Simulation summary

Crystal & Space group & Case & Functional & Remark & Result \\
\hline
adsorbate-free CoSi2(111) cut to expose an intact Si-Co-Si sandwich layer & - & C atom (in C2H6N; bonded to 3 H and N; one of 2 alike) of reacted Sn(NMe2)4 (split into C6H18N3Sn (on Co and Si) and C2H6N (on Si)), adsorbate coverage of 0.91 per nm² & r2SCAN on r2SCAN+rVV10 geometries & other products may be lower & Bader charge of C (ground state) 0.37 e; Bader charge of C (with the core hole, counting its charge) -0.76 e; adsorbate's gain of Bader electrons with the core hole (which overstates the charge transfer) 0.49; range of the initial-state C 1s shifts over the like atoms (highest less lowest) 0.06 eV \\
bare Rh(111) slab & - & C atom (bonded to 3 H and Al, and to Rh of the surface) of intact adsorbed AlMeCl2, adsorbate coverage of 1.01 per nm² & r2SCAN on r2SCAN+rVV10 geometries & - & Bader charge of C (ground state) -0.43 e; Bader charge of C (with the core hole, counting its charge) -1.22 e; adsorbate's gain of Bader electrons with the core hole (which overstates the charge transfer) 0.66 \\
bare Ir(111) slab & - & C atom (in CH3Zn; bonded to 3 H and Zn) of reacted ZnMe2 (split into CH3Zn (on Ir) and CH3 (on Ir)), adsorbate coverage of 0.98 per nm² & r2SCAN on r2SCAN+rVV10 geometries & other products may be lower & Bader charge of C (ground state) -0.37 e \\
bare (001) surface of C54-TiSi2 & - & C atom (in C4F5; bonded to 2 F and 2 C; one of 2 alike) of reacted octafluorocyclobutane (split into F (on Ti), C4F5 (on Ti) and 2 × F (on Si and Ti)), adsorbate coverage of 0.64 per nm² & r2SCAN on r2SCAN+rVV10 geometries & the thin slab distorts; the surface is metastable, as it has a lower form; other products may be lower & Bader charge of C (ground state) 1.23 e; Bader charge of C (with the core hole, counting its charge) 0.27 e; adsorbate's gain of Bader electrons with the core hole (which overstates the charge transfer) 0.47; range of the initial-state C 1s shifts over the like atoms (highest less lowest) 0.09 eV \\
bare cubic TaN(100), distorted & - & C atom (bonded to 2 H, O and C) of intact adsorbed EtOH, coverage 0.65 per nm² & r2SCAN on r2SCAN+rVV10 geometries & the thin slab distorts; the surface is metastable, as it has a lower form & Bader charge of C (ground state) 0.58 e \\
pristine TiN (100) facet & - & C atom (bonded to 3 H and Al) of intact adsorbed AlMe2Cl, adsorbate coverage of 0.86 per nm² & r2SCAN on r2SCAN+rVV10 geometries & - & Bader charge of C (ground state) -0.70 e; Bader charge of C (with the core hole, counting its charge) -1.42 e; adsorbate's gain of Bader electrons with the core hole (which overstates the charge transfer) 0.39 \\
bare Co(0001) slab & - & C atom (bonded to H and 2 C, and to Co of the surface; one of 3 alike) of intact adsorbed benzene, adsorbate coverage of 1.19 per nm² & r2SCAN on r2SCAN+rVV10 geometries & - & Bader charge of C (ground state) -0.09 e; Bader charge of C (with the core hole, counting its charge) -1.27 e; adsorbate's gain of Bader electrons with the core hole (which overstates the charge transfer) 0.88 \\
germanium (Ge) & P6_3/mmc & C_Ge at the (0001) I3 (T2) stacking fault, charge state 0 & r2SCAN (VASP) & - & Bader charge of C (on the site nearest the fault plane) -1.1 e; shortest C-Ge distance (on the site nearest the fault plane) 2.102 Å; displacement of C off its site (on the site nearest the fault plane) 0.02 Å; Bader charge of C (far from the fault) -1.2 e; shortest C-Ge distance (far from the fault) 2.100 Å; displacement of C off its site (far from the fault) 0.01 Å \\
pristine monoclinic ZrO2(-111) & - & C atom (in C5H7O2; bonded to 3 H and C; one of 2 alike) of reacted acetylacetone (enol) (split into C5H7O2 (on Zr) and H (on O)), adsorbate coverage of 0.75 per nm² & r2SCAN on r2SCAN+rVV10 geometries & other products may be lower & Bader charge of C (ground state) -0.04 e; Bader charge of C (with the core hole, counting its charge) -1.14 e; adsorbate's gain of Bader electrons with the core hole (which overstates the charge transfer) 0.13 \\
Si0.5Ge0.5(100)-(2×1) with the dangling bond of every dimer atom saturated by one H & - & C atom (in C5H3F6O2; bonded to H and 2 C) of reacted hexafluoroacetylacetone (enol) (turned into C5H3F6O2 (with H from the slab, on Si)), adsorbate coverage of 0.82 per nm² & r2SCAN on r2SCAN+rVV10 geometries & one random arrangement of the alloy; other products may be lower & Bader charge of C (ground state) -0.09 e; Bader charge of C (with the core hole, counting its charge) -1.23 e; adsorbate's gain of Bader electrons with the core hole (which overstates the charge transfer) 0.10 \\
hydroxylated α-Al2O3(0001) (15.3 bridging OH/nm²) & - & C atom (bonded to 2 H, N and C; one of 4 alike) of intact adsorbed Zr(NEtMe)4, adsorbate coverage of 0.73 per nm² & r2SCAN on r2SCAN+rVV10 geometries & - & Bader charge of C (ground state) 0.45 e; Bader charge of C (with the core hole, counting its charge) -0.70 e; adsorbate's gain of Bader electrons with the core hole (which overstates the charge transfer) 0.08; range of the initial-state C 1s shifts over the like atoms (highest less lowest) 0.32 eV \\
4H-SiC(0001), with one OH on each top Si atom & - & C atom (in C8H25HfN4; bonded to 3 H and N; one of 8 alike) of reacted Hf(NMe2)4 (turned into C8H25HfN4 (with H from the slab, on O)), coverage 1.02 per nm² & r2SCAN on r2SCAN+rVV10 geometries & an idealized termination; other products may be lower & Bader charge of C (ground state) 0.34 e; Bader charge of C (with the core hole, counting its charge) -0.76 e; adsorbate's gain of Bader electrons with the core hole (which overstates the charge transfer) 0.10; range of the initial-state C 1s shifts over the like atoms (highest less lowest) 0.82 eV \\
α-cristobalite SiO2(101) with 4.9 single silanols per nm² & - & C atom (in C2H5Al; bonded to 3 H and Al) of the adsorbed product of the step O-AlMe2* + H → O-AlMe(CH2)* + H2 (earlier: AlMe3 monomer binds at O-H and loses Me as CH4), coverage 0.61 per nm² & r2SCAN on r2SCAN+rVV10 geometries & the product may have lower forms & Bader charge of C (ground state) -0.71 e; Bader charge of C (with the core hole, counting its charge) -1.34 e; adsorbate's gain of Bader electrons with the core hole (which overstates the charge transfer) 0.09 \\
gaseous (tert-butylimido)tris(diethylamido)niobium (Nb(NtBu)(NEt2)3) & - & C atom (bonded to N and 3 C), molecule in vacuo & r2SCAN on r2SCAN+rVV10 geometries & - & Bader charge of C (ground state) 0.51 e; Bader charge of C (with the core hole, counting its charge) -0.64 e \\
amorphous HfO2 with 6.7 OH per nm² & - & C atom (bonded to 3 H and Si; one of 3 alike) of intact adsorbed trimethyl(pyrrolidino)silane, coverage 0.84 per nm² & r2SCAN on r2SCAN+rVV10 geometries & one small patch, and a learned potential made the glass & Bader charge of C (ground state) -0.74 e; Bader charge of C (with the core hole, counting its charge) -1.39 e; adsorbate's gain of Bader electrons with the core hole (which overstates the charge transfer) 0.08; range of the initial-state C 1s shifts over the like atoms (highest less lowest) 0.36 eV \\
a-InGaZnO4 functionalized with OH at 6.9 groups/nm² & - & C atom (bonded to 3 H and C; one of 2 alike) of intact adsorbed AlMe2(OiPr), adsorbate coverage of 0.86 per nm² & r2SCAN on r2SCAN+rVV10 geometries & one small patch, and a learned potential made the glass; the surface is metastable, as it has a lower form; a bond of the surface opens & Bader charge of C (ground state) -0.06 e; Bader charge of C (with the core hole, counting its charge) -1.10 e; adsorbate's gain of Bader electrons with the core hole (which overstates the charge transfer) 0.08; range of the initial-state C 1s shifts over the like atoms (highest less lowest) 0.24 eV \\
bare W(110) slab & - & C atom (in C6H5CoO; bonded to H, 2 C and Co; one of 5 alike) of the adsorbed product of the step CoCp(CO)2 → Co(C5H5)(CO)* + CO*, adsorbate coverage of 0.88 per nm² & r2SCAN on r2SCAN+rVV10 geometries & the product may have lower forms & Bader charge of C (ground state) -0.16 e; Bader charge of C (with the core hole, counting its charge) -1.25 e; adsorbate's gain of Bader electrons with the core hole (which overstates the charge transfer) 0.78; range of the initial-state C 1s shifts over the like atoms (highest less lowest) 0.25 eV \\
bare Ru(0001) slab & - & C atom (in C6H14NSi; bonded to 3 H and C; one of 4 alike) of reacted SiH3(NiPr2) (split into C6H14NSi (on Ru) and 3 × H (on Ru)), adsorbate coverage of 0.99 per nm² & r2SCAN on r2SCAN+rVV10 geometries & other products may be lower & Bader charge of C (ground state) 0.02 e; range of the initial-state C 1s shifts over the like atoms (highest less lowest) 0.11 eV \\
gaseous trimethoxo(pentamethylcyclopentadienyl)titanium (Ti(C5Me5)(OMe)3) & - & C atom (bonded to 3 H and C; one of 5 alike), molecule in vacuo & r2SCAN on r2SCAN+rVV10 geometries & - & Bader charge of C (ground state) 0.01 e; Bader charge of C (with the core hole, counting its charge) -1.12 e; range of the initial-state C 1s shifts over the like atoms (highest less lowest) 0.37 eV \\
pristine MgO (100) facet & - & C atom (bonded to H and 2 C; one of 5 alike) of intact adsorbed aniline, adsorbate coverage of 0.71 per nm² & r2SCAN on r2SCAN+rVV10 geometries & - & Bader charge of C (ground state) 0.04 e; Bader charge of C (with the core hole, counting its charge) -1.28 e; adsorbate's gain of Bader electrons with the core hole (which overstates the charge transfer) 0.12; range of the initial-state C 1s shifts over the like atoms (highest less lowest) 0.29 eV \\
pristine InP (110) facet & - & C atom (bonded to H and 2 C) of intact adsorbed acetylacetone (enol), adsorbate coverage of 0.68 per nm² & r2SCAN on r2SCAN+rVV10 geometries & - & Bader charge of C (ground state) 0.08 e \\
(0001)-oriented β-Si3N4 with surface concentrations of 6.0 × 10¹⁴ NH2/cm² and 6.0 × 10¹⁴ NH/cm² & - & C atom (in CO; bonded to O, and to N and Si of the surface) of reacted CO (turned into CH2NO (with NH2 from the slab, on Si)), adsorbate coverage of 0.67 per nm² & r2SCAN on r2SCAN+rVV10 geometries & other products may be lower & Bader charge of C (ground state) 0.90 e \\
gaseous acetaldehyde (MeCHO) & - & C atom (bonded to 3 H and C), molecule in vacuo & r2SCAN on r2SCAN+rVV10 geometries & - & Bader charge of C (ground state) 0.01 e; Bader charge of C (with the core hole, counting its charge) -1.10 e \\
bare Mo(110) slab & - & C atom (in C10H14CuO4; bonded to H and 2 C, and to Mo of the surface) of the adsorbed product of the step Cu(acac)2 → Cu(acac)* + acac*, adsorbate coverage of 0.89 per nm² & r2SCAN on r2SCAN+rVV10 geometries & the product may have lower forms & Bader charge of C (ground state) -0.17 e; Bader charge of C (with the core hole, counting its charge) -1.28 e; adsorbate's gain of Bader electrons with the core hole (which overstates the charge transfer) 0.87 \\